Simulation summary

Crystal; Space group; System; Method; Remark; Result
4H-silicon carbide; No. 186; Ge–H complex (Ge_Si–H_i), at the k site of the Si sublattice, magnetization 0 μB (charge state +1) and 1 μB (charge state 0), metastable geometry in charge state +1; DD-r2SCAN; one charge is never the lowest (negative U); "transition level ε(+/0) measured from the VBM 2.46 eV; donor ionization energy (+/0) 1.04 eV"
monoclinic hafnium oxide; -; Nb–H complex (Nb_Hf–H_i), total magnetic moment 1 μB for q = -1 and 2 μB for q = -2, metastable configuration at q = -1; HISS; "the pair isn't bound at some charges; this method missed its lab check"; "transition level ε(−/2−) measured from the VBM 5.25 eV; transition level ε(−/2−) measured down from the CBM 1.32 eV"
ζ-niobium pentoxide; -; Au at the Nb position; DD-RSH-CAM; "spin-orbit coupling matters here, and is left out; less sure for a partly filled d or f shell"; "transition level ε(2+/0) measured from the VBM 2.01 eV; transition level ε(2+/0) measured down from the CBM 2.81 eV; transition level ε(0/2−) measured from the VBM 2.20 eV; transition level ε(0/2−) measured down from the CBM 2.62 eV; transition level ε(2−/3−) measured from the VBM 3.16 eV; transition level ε(2−/3−) measured down from the CBM 1.66 eV"
indium antimonide; -; Re at the In position; r2SCAN+rVV10 with HSE06 band edges; "an unsure finite-size correction; spin-orbit coupling matters here, and is left out; less sure for a partly filled d or f shell; this method missed its lab check"; "transition level ε(+/0) measured from the VBM 0.13 eV; donor ionization energy (+/0) 0.23 eV"
wurtzite BeO; P63mc; Ag on Be's site; HSE06 hybrid DFT; "less sure for a partly filled d or f shell; a charge may not be stable; the carriers may be the host's own; the host's gap may be too narrow"; "transition level ε(2+/+) measured from the VBM 0.29 eV; transition level ε(2+/+) measured down from the CBM 9.28 eV"
additional W atom in organosilicate glass (SiCOH) with a 25% fraction of CH2 bridging groups; -; most stable site in each amorphous cell, cell-averaged; PBEsol on r2SCAN geometries; "not checked against measurements; the glass is a bond-switching model; inside a band"; transition level ε(3+/2+) measured from the VBM -0.62 eV
wurtzite GaN; P63mc; Fe on Ga's site next to interstitial N, in its lowest form at each charge; DD-r2SCAN; not checked against measurements; "acceptor ionization energy (0/−) 2.87 eV; pressure coefficient of the (0/-1) charge transition level with respect to the valence band edge -2 meV/GPa; pressure coefficient of E_C − ε(0/-1) 40 meV/GPa"
silicon; -; As–Pt complex (As_Si–Pt_Si), lowest formation energy configuration for each q; DD-r2SCAN; the spin is unsure; "acceptor ionization energy (0/−) 1.02 eV; pressure coefficient of the (0/-1) charge transition level with respect to the valence band edge 0 meV/GPa; pressure coefficient of E_C − ε(0/-1) -17 meV/GPa"
hexagonal La2O3; P-3m1; Ti on La's site, net spin 1 μB at charge 0 and 0 μB at charge -1, in a metastable form at charge -1; HISS; "a lower electronic state was found; the host itself traps this carrier about as well; this method missed its lab check"; "acceptor ionization energy (0/−) 5.71 eV; transition level ε(0/−) measured down from the CBM 0.19 eV"
sapphire (alumina); -; Ta at an interstitial site; DD-RSH-CAM; "a lower state may be missing; the guest may have taken a host atom's site; spin-orbit coupling matters here, and is left out; less sure for a partly filled d or f shell; an unsure finite-size correction; the host's gap may be too wide; this method missed its lab check"; transition level ε(5+/4+) measured from the VBM 4.25 eV
vanadium on In's site in free-standing monolayer InSe; -; -; r2SCAN+rVV10 + spin-orbit coupling; such values missed their lab check; "transition level ε(+/0) measured from the VBM -0.01 eV; donor ionization energy (+/0) 2.06 eV; (+1/0) charge transition level relative to the vacuum level -6.25 eV; acceptor ionization energy (0/−) 1.84 eV; transition level ε(0/−) measured down from the CBM 0.21 eV; (0/-1) charge transition level relative to the vacuum level -4.40 eV"
rutile titanium dioxide; -; Sr at the Ti position; r2SCAN with HSE06 band edges; "the host's gap is unsure; the carriers probably lie mostly on the host's atoms"; "transition level ε(0/2−) measured from the VBM 0.84 eV; transition level ε(0/2−) measured down from the CBM 2.53 eV"
germanium; -; substitutional Ir, lowest formation energy configuration for each q; r2SCAN meta-GGA; -; "transition level ε(+/0) measured from the VBM 0.26 eV; pressure coefficient of the (+1/0) charge transition level with respect to the valence band edge 0 meV/GPa; pressure coefficient of E_C − ε(+1/0) 47 meV/GPa"
alpha-quartz SiO2; P3221; Al on Si's site next to Sn on Si's site, net spin 0 μB at charge -1 and 1 μB at charge -2; r2SCAN meta-GGA; "the same atoms are lower as another defect; the pair isn't bound at some charges; this method missed its lab check"; "transition level ε(−/2−) measured from the VBM 6.28 eV; transition level ε(−/2−) measured down from the CBM 0.32 eV"
alpha-quartz germanium dioxide; -; Al–H complex (Al_Ge–H_i), lowest formation energy configuration for each q; HSE06 hybrid DFT; not checked against measurements; "transition level ε(+/0) measured from the VBM 0.60 eV; pressure coefficient of the (+1/0) charge transition level with respect to the valence band edge 24 meV/GPa; pressure coefficient of E_C − ε(+1/0) 32 meV/GPa"
beta-silicon nitride; -; Hf–Hf complex (Hf_Si–Hf_Si), lowest formation energy configuration for each q; r2SCAN meta-GGA; not checked against measurements; "acceptor ionization energy (0/−) 3.51 eV; pressure coefficient of the (0/-1) charge transition level with respect to the valence band edge 11 meV/GPa; pressure coefficient of E_C − ε(0/-1) 4 meV/GPa"
beta-gallium oxide; No. 12; Be–S complex (Be_Ga–S_O), lowest formation energy configuration for each q; DD-r2SCAN; "its two charges lie on unlike sites or axes; not checked against measurements"; "transition level ε(3+/+) measured from the VBM 2.39 eV; pressure coefficient of the (+3/+1) charge transition level with respect to the valence band edge -25 meV/GPa; pressure coefficient of E_C − ε(+3/+1) 70 meV/GPa"
gallium phosphide; -; Cl at the P position, net spin moment: 0 μB for charge +2, 1 μB for charge +1; HISS; "one charge is never the lowest (negative U); this method missed its lab check"; "transition level ε(2+/+) measured from the VBM 1.92 eV; transition level ε(2+/+) measured down from the CBM 0.62 eV"
c-boron nitride; -; C–O complex (C_B–O_N), lowest formation energy configuration for each q; r2SCAN meta-GGA; not checked against measurements; "acceptor ionization energy (0/−) 4.88 eV; pressure coefficient of the (0/-1) charge transition level with respect to the valence band edge 29 meV/GPa; pressure coefficient of E_C − ε(0/-1) -25 meV/GPa"
rhombohedral bismuth telluride; No. 166; In at the Bi position; r2SCAN+rVV10 with HSE06 band edges; "spin-orbit coupling matters here, and is left out; a charge may not be stable; this method missed its lab check"; "acceptor ionization energy (0/−) 0.81 eV; transition level ε(0/−) measured down from the CBM 0.04 eV"
additional cobalt atom in the amorphous Al3O3N matrix; -; most stable site in each amorphous cell, cell-averaged; r2SCAN+rVV10 on r2SCAN geometries; "not checked against measurements; a learned potential made the glass"; "transition level ε(3+/2+) measured from the VBM 0.40 eV; transition level ε(2+/+) measured from the VBM 1.22 eV; transition level ε(+/0) measured from the VBM 2.96 eV; acceptor ionization energy (0/−) 3.52 eV"
substitutional N on the O site in amorphous Ga-Zn-O (Ga:Zn = 1:5); -; on a fourfold-coordinated O site with Zn neighbors at 1.85, 1.94, 2.02 and 2.44 Å in the defect-free host; r2SCAN meta-GGA; "a learned potential made the glass; not checked against measurements, and a related check on crystals missed; one site in one model; includes a lasting rearrangement of the glass"; transition level ε(+/−) measured from the VBM 0.75 eV
atomic titanium adsorbed on suspended monolayer 2H-WS2 subjected to 2% equibiaxial tension; -; -; HSE06 hybrid DFT; such values missed their lab check; "transition level ε(2+/+) measured from the VBM 0.18 eV; transition level ε(2+/+) measured down from the CBM 1.70 eV; (+2/+1) charge transition level relative to the vacuum level -5.85 eV; transition level ε(+/0) measured from the VBM 0.92 eV; donor ionization energy (+/0) 0.96 eV; (+1/0) charge transition level relative to the vacuum level -5.11 eV"
luzonite Ga3AlAs4; P-43m; Cr on Ga's site, an ordered alloy; HSE06 hybrid DFT; "less sure for a partly filled d or f shell; this method missed its lab check"; "transition level ε(+/0) measured from the VBM 0.15 eV; donor ionization energy (+/0) 1.52 eV; acceptor ionization energy (0/−) 0.68 eV; transition level ε(0/−) measured down from the CBM 0.99 eV"